Simulation summary

r2SCAN+rVV10 run on α-cristobalite SiO2(101) surface with 4.9 single silanol groups per nm², band of the antisymmetric Mo-Cl stretch of Cl bonded to Mo (the lower in wavenumber of 2 such; one mode per cell) at the reacting site before the step O-MoCl4* + NH3 → O-MoCl3(NH2)* + HCl (earlier: MoCl5 binds at O-H and loses Cl as HCl), 1.6 nm² per periodic cell finished: d_avg of the bonds involved in the stretching mode = 2.293 Å, Cartesian interatomic force constant along the bond = 11.0 eV/Å²
rev-vdW-DF2 run on H/Si(001)-(2×1) (fully covered apart from the reacting sites), band of the Si-H stretch of SiH2 bonded to C and Ge (2 modes per cell) at the reacting site after the step SiH3CH3(g) → SiH2CH3* + H* (at the two atoms of one dimer (bare Ge and bare Ge)), 2.4 nm² per periodic cell (remark: the product may have lower forms) finished: d_avg of the bonds involved in the stretching mode = 1.500 Å